Computed values

r²SCAN gives monoclinic Ag₂Au₃Sn (C2) a density of states within about 0.4 eV of the Fermi level of 0.285 states/eV per atom and an energy of mixing from Ag5Sn and Au5Sn in the C2/m structure of -44.85 meV/atom.
r2SCAN+SOC predicts that a Ga_Sn center in monoclinic SnGe₅ (P2₁/m) (1 out of 8) has a density of states within about 0.4 eV of the Fermi level of 0.105 states/eV per atom.
optB86b-vdW gives TaS2 (R-3m) a density of states within about 0.4 eV of the Fermi level of 0.473 states/eV per atom.
r2SCAN+SOC gives a Cd_Mg center in trigonal MgScPt (P31m) (1 out of 9) a density of states within about 0.4 eV of the Fermi level of 0.679 states/eV per atom.
HSE predicts that a Hᵢ (q = 0) center in tetragonal NiAuIn₄ (P4/mmm) (24 atoms/cell) has a density of states within about 0.4 eV of the Fermi level of 0.297 states/eV per atom.
MS-B86bl gives InBSb2 (P3m1) a density of states within about 0.4 eV of the Fermi level of 0.260 states/eV per atom.
r2SCAN+SOC gives a Ge_Cu (q = 0) center in tetragonal TaCuGe₂ (P4/nmm) (32 atoms/cell) a density of states within about 0.4 eV of the Fermi level of 0.322 states/eV per atom.
LAK gives a Srᵢ (q = 0) center in cubic BaSrMg₄ (F4̄3m) (24 atoms/cell) a density of states within about 0.4 eV of the Fermi level of 0.702 states/eV per atom.